DFT results

PET-OMat-S (machine-learned potential) gives orthorhombic Co3 Fe2 Ge1 Mn6 (#38) an enthalpy of formation of -0.03 eV/atom.
DFT-LDA gives the (010) face of orthorhombic Li1 Na1 Te1 (#62) (slab thickness = 6.8 Å) a conduction band minimum below the vacuum level of 2.96 eV.
r2SCAN meta-GGA gives the (10-10) face of hexagonal Gd1 In1 Pt2 (#194) (slab thickness = 3.9 Å) (remark: doubtful) a WF of 3.60 eV.
HISS predicts that LaY3Te4 (Cmmm) has a DOS near E_F (about ±0.4 eV) of 0.510 states/eV per atom.